{"compound": "RuCuZn intermetallic", "space_group": "P4/nmm, no. 129", "method": "MS-B86bl", "DOS within ~0.2 eV of E_F [states/eV per atom]": 0.457}
{"compound": "hexagonal tungsten silicide", "system": "-0.8% uniaxial strain along [11-20]", "method": "N12", "lowest zone-centre optic mode frequency (negative when imaginary) [cm-1]": 140.2}
{"compound": "barium lutetium telluride BaLuTe2", "space_group": "R-3m, no. 166", "method": "PBEsol", "bulk modulus K [GPa]": 49}
{"compound": "Sr2Au3Ga intermetallic", "space_group": "Pmm2, no. 25", "method": "SCAN+rVV10", "average volume per atom [Å^3/atom]": 24}
{"compound": "indium gallium antimonide In2Ga5Sb7", "space_group": "I-4m2, no. 119", "method": "PBEsol", "elastic stiffness constant C44 [GPa]": 33.06, "Poisson's ratio from the Hill-averaged bulk and shear moduli": 0.270, "theoretical Vickers hardness (H_v, empirical model) [GPa]": 3.959, "longitudinal wave speed c_L in a polycrystal [km s⁻¹]": 3.850, "speed of sound (shear waves, polycrystal) [km s⁻¹]": 2.162, "Debye temperature from elastic constants [K]": 229.9}
{"compound": "MgZn4SeTe4", "space_group": "Imm2, no. 44", "system": "+1.2% uniaxial strain along [001]", "method": "PBEsol", "remark": "doubtful", "ε_s": 11}
{"compound": "W2N", "space_group": "P63/mmc", "system": "+4.5% biaxial strain in the (10-10) plane, other dimensions held", "method": "r²SCAN", "mean nearest-neighbour distance [angstrom]": 2.219, "smallest first-neighbour distance of nitrogen [angstrom]": 2.219, "maximum first-shell N–neighbour separation r_max [angstrom]": 2.252}
{"compound": "Sc3GaN4", "space_group": "Pmmn", "system": "on the lattice of Sc3InN4", "method": "TASK", "theoretical minimum direct energy gap [eV]": 1.355}
{"compound": "lanthanum nickel zinc silicide La2NiZnSi2", "space_group": "Pmm2, no. 25", "system": "on the lattice of Y2NiZnSi2", "method": "HISS", "DOS within ~0.2 eV of E_F [states/eV per atom]": 0.407}
{"compound": "Ga2B2AsPSb2", "space_group": "C2, no. 5", "method": "HSE06", "highest Gamma-point phonon wavenumber of the calculated cell [cm-1]": 649.0, "E_mix (ref. GaBPSb and GaBAsSb, both I212121) [meV per atom]": -3.057}
{"compound": "CdNiC2O6", "space_group": "R-3", "system": "-1% biaxial strain in the (0001) plane", "method": "PBEsol", "remark": "without LO-TO splitting", "highest Γ-point phonon frequency [cm-1]": 1408}
{"compound": "Na3As-type trilithium phosphide", "method": "PBEsol+D3(BJ)", "formation energy from the elements [eV/atom]": -0.7}
{"compound": "Heusler ScAg2In", "method": "PBEsol", "λ_e-ph": 0.334, "electronic mean free path at T = 300 K [nm]": 7.973}
{"compound": "Ca2CdAsSb", "space_group": "Cmc21, no. 36", "method": "LDA", "average volume per atom [Å^3/atom]": 26}
{"compound": "Li2Nb2Se3Te", "space_group": "P3m1, no. 156", "method": "PBEsol", "lowest zone-centre optic mode frequency (negative when imaginary) [cm-1]": 42.43}
{"compound": "Hf2Pt2GeSn", "space_group": "R3m, no. 160", "method": "r²SCAN", "ε_s": 19}
{"compound": "titanium niobium aluminum nitride TiNbAlN", "space_group": "P-6m2, no. 187", "method": "r²SCAN", "room-temperature resistivity [micro-ohm cm]": 25}
{"compound": "RbKSrCaSb2", "space_group": "Pmm2, no. 25", "method": "r2SCAN+D3(BJ)", "remark": "doubtful: it includes the strain energy of another functional's geometry", "E_mix (ref. RbKCa2Sb2 and RbKSr2Sb2, both P4mm) [meV per atom]": 10.93}
{"compound": "Nb2TaMo3 intermetallic", "space_group": "P4mm, no. 99", "method": "HSE06", "remark": "without LO-TO splitting", "highest Γ-point phonon frequency [cm-1]": 266}
{"compound": "lutetium scandium nitride LuSc3N4", "space_group": "P-6m2, no. 187", "method": "WC", "theoretical bandgap energy [eV]": 0.3}
{"compound": "copper silver nickel oxide Cu2AgNi3O6", "space_group": "C2/m, no. 12", "method": "SevenNet-l3i5 (machine-learned potential)", "average volume per atom [Å^3/atom]": 10}
{"compound": "K4Cu3Ag intermetallic", "space_group": "Pmm2, no. 25", "method": "PET-OMAD-S (machine-learned potential)", "formation energy from the elements [eV/atom]": 0.3}
{"compound": "Ta3Ru4Cu intermetallic", "space_group": "Pmmm, no. 47", "system": "+1.5% uniaxial strain along [001]", "method": "rev-vdW-DF2", "DOS within ~0.2 eV of E_F [states/eV per atom]": 0.345}
{"compound": "In3GaN2As2", "space_group": "Cmm2, no. 35", "method": "r²SCAN", "speed of sound (shear waves, polycrystal) [km s⁻¹]": 2.490, "Debye temperature from elastic constants [K]": 305.8}